With HSE06@PBE, we obtain for ordered Si0.5Sn0.5 (P3m1, trigonal) a theoretical VBM–CBM gap of 0.95 eV.
Calculations on a neutral O interstitial in RhF3 (R-3c) (32-atom cell, Rh-rich) with MACE-MPA-0 (machine-learned potential) yield a formation energy E_f of 2.43 eV.
Calculations on a Ta-for-Mo substitution (Ta_Mo) (next to 3 S and 3 Te) in Mo2SSeTe2 (P3m1, trigonal) (1 in 8) with DFT-LDA (remark: doubtful: it includes the strain energy of another functional's geometry) yield a ΔE_sub of -0.60 eV.
Calculations on the (100) surface of Hg2ZnSeTe2 (Imm2) (4.4 Å film) with DFT-LDA yield an electron affinity (EA) of 3.82 eV.
Calculations on the (11-20) surface plane of CoCu intermetallic (P-6m2, hexagonal) (6.2 Å film) with DFT (PBEsol) (remark: doubtful: it includes the strain energy of another functional's geometry) yield a surface energy per unit area of 2.67 J/m2.
Calculations on the (010) surface of TiSi (Cmmm) (8.3 Å film) with DFT (PBEsol) yield a surface energy per unit area of 1.39 J/m2.
With PBE+D3, we obtain for a Sb-for-Si substitution (Sb_Si) in alpha-cristobalite SiO2 (P4_12_12, tetragonal) (12.5% Sb) a total spin magnetic moment of the cell of 1 μ_B and a maximum local spin moment of 0.180 μ_B.
With DFT (PBE), we obtain for ordered Si1.5Ge1.5N4 (C2, monoclinic) an average nearest-neighbor distance around Ge (CN = 4) of 1.860 Å and an average nearest-neighbor distance around Si (CN = 4) of 1.759 Å.
With PET-OMAD-S (machine-learned potential), we obtain for ordered Ta0.25Nb0.75C (Pm-3m, cubic) an E_form of -0.64 eV per atom.
As measured, undoped MnO (Fm-3m) has a band gap of 3.6 eV (298 K). Calculations on a neutral O vacancy (V_O) in manganese oxide (MnO) (R-3m, rhombohedral) (28-atom cell) with DFT (PBEsol) yield a theoretical widest DOS gap near the Fermi level EF of 0.406 eV and a theoretical ε(lowest unoccupied) − ε(highest occupied) of 0.406 eV.
Calculations on neutral B in an interstitial position (B_i) in TiNi martensite (under -1.5% of biaxial strain in the (010) plane, 24-atom cell) with r2SCAN meta-GGA yield a density of states N(E) averaged over approximately EF ± 0.4 eV of 0.789 states/eV per atom.
Calculations on the (100) surface of CoNi2Si6 (I4/mmm) (7.6 Å film) with r2SCAN meta-GGA yield a density of states N(E) averaged over approximately EF ± 0.2 eV of 0.248 states/eV per atom.